DFT results

Within HSE06+D3, CdPbBr4 (space group R-3m) is found to have a computed smallest direct gap of 3.34 eV, a density ρ of 5.75 g/cc and a decomposition energy ΔEd (compound minus competing phases) of 47 meV atom⁻¹.
Within HSE06 with spin-orbit coupling, ZnCsSb (space group P63/mmc) is found to have a SOC-included electronic gap at the HSE06 level of 0.92 eV and an E_inv (HSE06, negative for inverted bands) of 0.92 eV.
Within r2SCAN+rVV10, MoBaO3Br2 (space group Cm) is found to have a mean atomic volume of 21.2 Å³/atom.
PbCN2 (space group Pnma) was studied in r2SCAN+rVV10, where its O2 uptake by weight in the first reaction step equals 12.9 %.
HfLuC (space group P3m1) was studied in r2SCAN meta-GGA, where its mean atomic volume equals 18.0 Å³/atom.
CuCsBr3 (space group I4/mcm) was studied in r2SCAN+rVV10, where its rigidity modulus equals 10 GPa and its Young's modulus (Y) equals 25.7 GPa.
P3O2I7 (space group Pm) was studied in HSE06 hybrid DFT, where its computed smallest direct gap equals 2.13 eV.
Within r2SCAN meta-GGA, AlRu2Lu (space group Fm-3m) is found to have a mean atomic volume of 15.7 Å³/atom.
NbCr3Li2O8 (space group P63mc) was studied in r2SCAN+U, where its E_form equals -2.56 eV per atom.
Within r2SCAN+U, Fe3O5 (space group C2/c) is found to have a mean atomic volume of 10.3 Å³/atom.
Within DFT (PBE), YSc5Ni2 (space group P21/m) is found to have a magnetization M of 0.00 μB per atom.
Within r2SCAN+U+rVV10, NiCa2O2Cl2 (space group I4/mmm) is found to have a mean atomic volume of 15.8 Å³/atom.